Calculated properties

Al4GaFe5 (110) surface (P4/mmm), 8.1 Å film
functional: r2SCAN
remark: doubtful: the reference from which the result counts may be unsound
γ_surf: 1.08 J/m2